Computed values

crystal	space group	case	functional	remark	result	experiment
Na₂CaSnBr₆	#146	neutral V_Na (site 1 of 2), calculated in a cell of 30 atoms	LDA	-	net magnetic moment of the simulation cell (spin only) 0.967 μB; maximum local spin moment 0.226 μB	-
B1 cadmium sulfide	-	Sn_S, 1 out of 16	MS-PBEl	doubtful	net magnetic moment of the simulation cell (spin only) 2.001 μB; maximum local spin moment 0.439 μB	-
K₂NaAlP₂	#72	Ba_K, 1 out of 8	LDA	doubtful	net magnetic moment of the simulation cell (spin only) 0.001 μB; maximum local spin moment 0.000 μB	-
alpha-lithium oxide	-	Mn_Li, 1 out of 32	r²SCAN+rVV10	doubtful	net magnetic moment of the simulation cell (spin only) 4 μB	-
CsGdZnTe3	Cmcm	P substituting for Te (4-fold site), 1 in 18	PBEsol	-	net magnetic moment of the simulation cell (spin only) 41 μB; maximum local spin moment 6.926 μB	-
SnGe3O8	C2	Bi substituting for Ge (site 2 of 2), 1 in 6	MVS	-	net magnetic moment of the simulation cell (spin only) 1.001 μB; maximum local spin moment 0.242 μB	-
CdI2-type silicon disulfide	-	Ru_Si, 1 out of 9	r²SCAN+D3(BJ)	-	net magnetic moment of the simulation cell (spin only) 2 μB; maximum local spin moment 1.160 μB	-
AcScO3	Imma	Sr substituting for Ac, 1 in 8	r2SCAN	doubtful: the moment doesn't fit the electron count, so bands are partly filled on this k-mesh	net magnetic moment of the simulation cell (spin only) 0.856 μB; maximum local spin moment 0.064 μB	-
MoSTe	#156	neutral Mo_Te (site 1 of 3), calculated in a cell of 36 atoms	LDA	doubtful: the moment doesn't fit the electron count, so bands are partly filled on this k-mesh	net magnetic moment of the simulation cell (spin only) 0.922 μB; maximum local spin moment 0.582 μB	-
portlandite (CaH₂O₂)	-	neutral V_H, calculated in a cell of 45 atoms	MS0	-	net magnetic moment of the simulation cell (spin only) 1 μB; maximum local spin moment 0.723 μB	-
zinc-blende gallium nitride	#216	vanadium at the Ga position, 1 out of 16	r²SCAN+D3(BJ)	-	net magnetic moment of the simulation cell (spin only) 2 μB; maximum local spin moment 1.575 μB	-
SrCuW₂O₈	#2	Ba_Sr, 1 out of 4	r2SCAN	-	net magnetic moment of the simulation cell (spin only) 4 μB; maximum local spin moment 0.682 μB	-
molybdenum trioxide-II	-	Y_Mo, 1 out of 8	HLE17	doubtful	net magnetic moment of the simulation cell (spin only) 1 μB; maximum local spin moment 1.444 μB	-
Na2PbMnCl6	R3	Br substituting for Cl (site 1 of 2), 1 in 24	LDA	-	net magnetic moment of the simulation cell (spin only) 20 μB; maximum local spin moment 4.764 μB	-
Cs₆Li₉S₂Br₁₃	#1	long dopant–dopant distance	SCAN	-	net magnetic moment of the simulation cell (spin only) 2 μB; maximum local spin moment 0.409 μB	-
full-Heusler FeCo₂Ga	-	Na_Fe, 1 out of 8	BEEF-vdW	-	net magnetic moment of the simulation cell (spin only) 33.45 μB; maximum local spin moment 2.731 μB	-
LiNbIrAl	#216	neutral Ir_Al, calculated in a cell of 32 atoms	r2SCAN	doubtful: the moment doesn't fit the electron count, so bands are partly filled on this k-mesh	net magnetic moment of the simulation cell (spin only) 2.889 μB; maximum local spin moment 1.046 μB	-
lutetium orthovanadate	#15	Rh_Lu, 1 out of 4	vdW-DF-cx	-	net magnetic moment of the simulation cell (spin only) 3.967 μB; maximum local spin moment 2.533 μB	-
Cs₂MgPb	#63	neutral V_Pb, calculated in a cell of 32 atoms	PBEsol	doubtful	net magnetic moment of the simulation cell (spin only) 0.208 μB; maximum local spin moment 0.011 μB	-
Sr₃Cu₉Al₂	#12	Fe_Cu (4-fold site), 1 out of 18	r²SCAN+rVV10	doubtful	net magnetic moment of the simulation cell (spin only) 2.186 μB	-
manganese aluminum	#221	-	r2SCAN	-	net magnetic moment of the simulation cell (spin only) 52.08 μB; maximum local spin moment 3.379 μB	MnAl (τ, P4/mmm): ordered moment 1.94 μB (for Mn)
Zn₄SSe₃	#156	neutral Cuᵢ, calculated in a cell of 32 atoms	r²SCAN+D3(BJ)-ATM	doubtful: the moment doesn't fit the electron count, so bands are partly filled on this k-mesh	net magnetic moment of the simulation cell (spin only) 0.667 μB; maximum local spin moment 0.128 μB	-
Sc₂Co₁₂P₇	#174	neutral V_Sc (18-fold site), calculated in a cell of 42 atoms	r2SCAN	-	net magnetic moment of the simulation cell (spin only) 10.12 μB; maximum local spin moment 1.057 μB	-
Rh₉Co₂Zn	#123	neutral Oᵢ, calculated in a cell of 48 atoms	optPBE-vdW	doubtful	net magnetic moment of the simulation cell (spin only) 24.32 μB	-